Within GFN1-xTB (tight binding), a freestanding sheet of Mo3WS8 (remark: doubtful: the cell and its end members may not have kept one structure) is found to have an alloy formation energy referenced to the corresponding WS2 and MoS2 sheets of -3.984 meV/atom.